DFT results

| crystal | case | theory | remark | mean energy of the second-lowest majority-spin Nb d level in the conduction band (above the valence band edge) [eV] | bottom of the second-lowest majority-spin Nb d level in the conduction band (above the valence band edge) [eV] | top of the second-lowest majority-spin Nb d level in the conduction band (above the valence band edge) [eV] | filling of the second-lowest majority-spin Nb d level in the conduction band [%] | share on Nb of the second-lowest majority-spin Nb d level in the conduction band [%] |
|---|---|---|---|---|---|---|---|---|
| Nb-substituted In2O3 (Ia-3, 6.25% of the In sublattice, dopant concentration 1.9×10²¹ cm⁻³) | periodic array of neutral dopants, site beside 6 O, at the undoped r2SCAN lattice, site symmetry 2, no spin-orbit coupling | LAK on r2SCAN geometries | not checked against measurements; another form is close in energy, and other methods may prefer it | 4.67 | 4.17 | 5.39 | 0.0 | 58 |
| InGaZnO4 (space group R3m) doped with 3.1×10²¹ cm⁻³ Nb on 25% of the Ga sites | crystal with Ga and Zn in separate layers, periodic array of neutral dopants, at the undoped r2SCAN lattice, site symmetry m, no spin-orbit coupling | r2SCAN | not checked against measurements; another form is close in energy, and other methods may prefer it; dopant states pin the Fermi level, so the carrier count is an estimate | 3.71 | 3.40 | 3.90 | 26 | 60 |
| SnO2 (P42/mnm) doped on the Sn site at an atomic ratio Nb/(Nb+Sn) of 4.17% (1.1×10²¹ cm⁻³) | periodic array of neutral dopants, at the undoped r2SCAN lattice, no spin-orbit coupling | HSE06 on r2SCAN geometries | not checked against measurements | 5.71 | 5.49 | 5.86 | 0.0 | 72 |
| InGaZnO4 (space group R3m) doped with 3.1×10²¹ cm⁻³ Nb on 25% of the Zn sites | crystal with Ga and Zn in separate layers, periodic array of neutral dopants, at the undoped r2SCAN lattice, no spin-orbit coupling | LAK on r2SCAN geometries | not checked against measurements; the valence band edge is ill-defined | 5.14 | 4.76 | 5.41 | 0.0 | 58 |
| InGaZnO4:Nb (R3m) at a doping concentration of 7.7×10²⁰ cm⁻³ (6.25% of Ga replaced) | crystal with Ga and Zn in separate layers, periodic array of neutral dopants, at the undoped r2SCAN lattice, site symmetry m, no spin-orbit coupling | TASK on r2SCAN geometries | not checked against measurements; another form is close in energy, and other methods may prefer it | 4.02 | 3.99 | 4.11 | 0.0 | 71 |
| ZnO:Nb (P6_3mc, N_Nb = 8.8×10²⁰ cm⁻³, substitutional on 2.08% of the Zn sublattice) | periodic array of neutral dopants, at the undoped r2SCAN lattice, site symmetry m, no spin-orbit coupling | r2SCAN | not checked against measurements; another form is close in energy, and other methods may prefer it | 2.79 | 2.75 | 2.80 | 5 | 75 |
| InGaZnO4 (space group R3m) doped with 1.4×10²¹ cm⁻³ Nb on 11.1% of the Ga sites | crystal with Ga and Zn in separate layers, periodic array of neutral dopants, at the undoped r2SCAN lattice, site symmetry m, no spin-orbit coupling | LAK on r2SCAN geometries | not checked against measurements; another form is close in energy, and other methods may prefer it | 4.14 | 3.82 | 4.46 | 0.0 | 61 |